Calculated properties

rSCAN predicts that Hf3Zr (Pm-3m) (remark: doubtful: it includes the strain energy of another functional's geometry) has a formation energy per atom of 0.1 eV atom⁻¹.
optB88-vdW predicts that MgZr<sub>2</sub>Rh (#99) has a formation energy per atom of -0.4 eV atom⁻¹.
r²SCAN+D3(BJ)-ATM+SOC gives Ti<sub>2</sub>Pd (#129) a formation energy per atom of -0.3 eV atom⁻¹.
HSE06 gives NiAu<sub>7</sub> (#225) (remark: doubtful: it includes the strain energy of another functional's geometry) a formation energy per atom of 0.1 eV atom⁻¹.